DFT results

Formula & Space group & Theory & Result \\
\hline
rhombohedral Cs-Ni-In compound Cs2Ni3In5 & R-3m & r2SCAN+rVV10 & magnetic moment 0.00 μB per atom \\
triclinic Na14Cd3Sb4O20 & P1 & r2SCAN & compression modulus 86 GPa \\